r²SCAN run on Rb2Hf3OF12 (R-3m), at 300 K finished: 3rd-order/2nd-order force ratio in percent for thermal displacements with classical statistics = 15, 4ph percentage of the scattering rate of heat-carrying modes = 12, tunnelling contribution as a percentage of thermal conductivity = 29